DFT results

formula  symmetry  system  theory  substitution energy [eV]
Lu4Zr3O12  P-1  Sc substituting for Zr (site 2 of 2), 1 in 6  r2SCAN meta-GGA  2.68